* Sc2MgZr5 (Amm2): DFT-r2SCAN volume 23.5 Å³/atom
* Ba2F8Sn (C2/m, no. 12): DFT-r2SCAN electrons per atom (filled shells, F 2p) 5.7, band centre from the valence band top (filled shells, F 2p) -1.85 eV
* C14H14Cl2N4Zn (P21, no. 4): r2SCAN+rVV10 energy of formation -0.12 eV/atom
* F6NiRe (R-3, no. 148): r2SCAN+U gap slope with pressure -14.3 meV/GPa, calculated gap slope with log volume 0.48 eV, calculated least direct gap slope with log volume -2.17 eV, log moment slope with log volume 0.06, hydrostatic bulk modulus 33.8 GPa
* AgLuSe2 (P212121, no. 19): DFT-r2SCAN band centre from the valence band top (filled shells, Se 4p) -2.84 eV
* C12H15ClO3S (C2, no. 5): r2SCAN+rVV10 shifted to the HSE06 gap refractive index at 589 nm (at 31° from c) 1.62, refractive index at 589 nm (along b) 1.74, refractive index at 589 nm (at 35° from a) 1.86
* CdCu2S8Sn3 (R-3m, no. 166): DFT-HSE06 calculated least direct gap 1.69 eV, calculated band gap with spin-orbit coupling 1.53 eV, calculated least direct gap with spin-orbit coupling 1.68 eV
* Rh4SbSn (Cmcm, no. 63): DFT-r2SCAN electrons per atom (filled shells, Rh 4d) 8.4, band centre from the Fermi level (filled shells, Rh 4d) -2.54 eV, electrons per atom (filled shells, Sn 5s) 1.3, band centre from the Fermi level (filled shells, Sn 5s) -8.58 eV, electrons per atom (filled shells, Sn 5p) 2.5, band centre from the Fermi level (filled shells, Sn 5p) -4.35 eV